Calculated properties

4H-silicon carbide, S-N pair (S_C–N_i), 4H polytype, charge 0, spin 1/2, on the hexagonal site of C, about C1 symmetry, nucleus: Si with 4 C at 1.88 to 1.89 Å and 1 Si at 2.63 Å, 2.63 Å from the atom with the most spin by PBEsol on HSE06 geometries (remark: this charge is never the stable one; the isotropic part lacks core polarization) => Fermi-contact hyperfine coupling a for silicon-29 1.94 MHz, axial spin-dipolar term b of the ²⁹Si A-tensor (A∥ = a_iso + 2b) -2.27 MHz
silicon-I, Bi-Se pair (Bi_Si–Se_Si), charge 0, spin 1/2, about C3v symmetry, nucleus: Si with 4 Si at 2.36 Å, 4.45 Å from the atom with the most spin, mean of 3 alike by PBEsol on HSE06 geometries (remark: probably depends on the cell's size; the isotropic part lacks core polarization) => Fermi-contact hyperfine coupling a for silicon-29 -17.1 MHz, axial spin-dipolar term b of the ²⁹Si A-tensor (A∥ = a_iso + 2b) 0.08 MHz